DFT results

Ti-Nb-Ni compound Ti5NbNi6 (Immm, no. 71)
functional: r²SCAN
calculated band gap: 0.0 eV

scandium titanium lead nitride ScTiPbN (P-3m1, no. 164), cell parameters taken from ScTiSnN
functional: r²SCAN
elastic constant C33: 261.6 GPa
elastic constant C44: 73.48 GPa
Poisson's ratio (Hill average): 0.260
longitudinal speed of sound in a polycrystal: 5.527 km/s
transverse speed of sound in a polycrystal: 3.149 km/s
elastic Debye temperature: 416.5 K

barium iron lead oxide Ba2FePbO6 (Fm-3m, no. 225), pressurized to 6 GPa
functional: TM
remark: not the ground state
net moment: 0.3 μB per atom

Zr2Nb3CrN6 (P3m1)
functional: PBEsol
net moment: 0.2 μB per atom

Sc6PtSe2 (P-62m)
functional: PBEsol
calculated band gap: 0.0 eV

Bi2LaGaO6 (R3)
functional: HSE06
volume: 15 Å³ per atom

Sc3PO2 (C2/c, no. 15)
functional: MACE-MPA-0 (machine-learned potential)
energy of formation: -2.5 eV per atom

Ca-Mg-Al-Ga compound CaMg5AlGa (C2/c, no. 15)
functional: r²SCAN
volume: 23 Å³ per atom

Mo-Cr-Mn compound Mo4CrMn3 (P4/mmm, no. 123), cell parameters taken from V4CrMn3
functional: PBEsol
density of states within about 0.2 eV of the Fermi level: 1.097 states/eV per atom

SnZnTe2 (P3m1)
functional: rev-vdW-DF2
energy of formation: -0.2 eV per atom

Pt5Cu (P-62m)
functional: r²SCAN
volume: 15 Å³ per atom

Mn-Fe-Co-Pd compound MnFeCo2Pd6 (P2_1/m, no. 11)
functional: PBEsol
volume: 14 Å³ per atom

Mg4Au3In (R-3m)
functional: r²SCAN
energy of formation: -0.5 eV per atom

C20H14N2S6 (P2_1/c, no. 14), pressurized to 3 GPa
functional: r2SCAN+D3(BJ)
calculated smallest direct gap: 0.678 eV

ordered Ge0.75Si0.25 (C2/m, no. 12), ε_[100] = +0.5%, uniaxial
functional: r²SCAN
volume: 22 Å³ per atom

La-Au-Cu compound LaAuCu4 (F-43m, no. 216)
functional: r²SCAN
lowest optical phonon at the zone centre (negative if imaginary): 78.35 cm⁻¹